Calculated properties

Formula, Space group, Case, Theory, Calculated E_gap [eV]
rhombohedral KNbO₃, -, -, GW (G0W0@PBE), 3.8
TiReSe₃Te, P3m1, pressure: 6 GPa, rev-vdW-DF2, 0.0